Simulation summary

When H atom adsorption on the (0001) surface of ruthenium metal (space group P63/mmc) (H adsorbed in an fcc hollow at the close-packed B-type step ({111}-like microfacet) and coordinated to 2 edge and 1 terrace Ru, one adsorbate per 8.1 Å of step, unreconstructed stepped (01-19) surface, alternating A- and B-type steps, average terrace width 10.5 Å) is calculated with DFT (PBEsol) (remark: converged only to about 0.04 eV), the change in the work function from the clean surface's is -0.01 eV. We ran DFT (PBEsol) on adsorbed atomic Cl on the (111) surface of Cu (space group Fm-3m) (unreconstructed, with the B step (close-packed, with a triangular microfacet), on the vicinal (332) surface with terraces 11.7 Å wide, one Cl per 7.6 Å of step, with Cl in the terrace's middle, in an fcc hollow, bonded to 3 Cu of the terrace) (remark: converged only to about 0.04 eV) and found that its change in the work function from the clean surface's is 0.07 eV.